Computed values

When pseudomorphic Os/TiN(111) with a clean, Ti-terminated substrate (2 atomic layers thick) is calculated with r2SCAN+rVV10 (remark: the slab's magnetism may be an artefact), the electronic work function (EWF) is 4.82 eV, the d_min(first layer–Ti_sub) is 2.76 Å, the Bader charge per atom in the first layer is -0.56 e, the top-layer spin magnetic moment per atom (Hirshfeld, absolute value) is 0.00 μB and the top-layer εd relative to EF is -1.46 eV. We ran r2SCAN + one-dimensional multiphonon theory with HSE06 coupling on a Ta interstitial defect in Si (spin state with total moment 3 μB for defect charge +2 and 2 μB for defect charge +1) (remark: the spin is unsure; other routes probably dominate; such values missed their lab check badly, and real capture can be far faster) and found that its hole capture cross section by direct multiphonon emission at 300 K for the defect in charge state +1 is 8.2e-18 cm². We ran r2SCAN on r2SCAN+rVV10 geometries on a Zr atom (in C9H17N2Zr; bonded to 2 N and 5 C, and to 2 O of the surface) of the adsorbed product of the step O-H* + ZrCp(NMe2)3 → O-Zr(C5H5)(NMe2)2* + HNMe2 on hydroxylated (0001) surface of hexagonal La2O3 with 10.0 OH groups per nm² (adsorption density 0.83 nm⁻²) (remark: one of several forms of this termination; the surface is metastable, as it has a lower form; the product may have lower forms) and found that its net Bader charge of the zirconium atom in the ground state is 2.41 e. When one adsorbed Ag atom on the bare (10-10) surface of AlN is calculated with transition-state theory on PBEsol with r2SCAN+rVV10's prefactor (remark: the same calculation in r2SCAN+rVV10 missed its lab check on barriers), the surface-diffusion hop rate per path, lowest-barrier direction, 25 °C is 5.3e+08 s⁻¹, the surface-diffusion hop rate per path, lowest-barrier direction, 100 °C is 2.8e+09 s⁻¹, the surface-diffusion hop rate per path, lowest-barrier direction, 250 °C is 1.8e+10 s⁻¹ and the surface-diffusion hop rate per path, lowest-barrier direction, 400 °C is 5.3e+10 s⁻¹.